Ca3NF3 in Pm-3m, O on N's site by the study of a defect (r²SCAN+rVV10, against HSE06's band edges) -> defect formation energy for a midgap Fermi level, minimized over the allowed atomic chemical potentials 0.38 eV
HgSrP2S6 in P312 by r²SCAN+rVV10 -> formation enthalpy -0.72 eV per atom
NiYGe2 (131) in Cmcm by PET-MAD -> transition-state energy for H2 dissociation (MLIP energies and geometries) -0.26 eV, ΔE_ads of undissociated H2 (relaxed and computed with an ML potential) -0.56 eV, MLIP energy of adjacent coadsorbed H2 fragments (MLIP-relaxed structures) -0.52 eV
NbHf3C2N2 (01-15) in R-3m by RPBE -> E_ads(H) from RPBE -1.00 eV, E_ads(N) from RPBE -0.80 eV, RPBE adsorption energy difference E_ads(H) − E_ads(N) -0.20 eV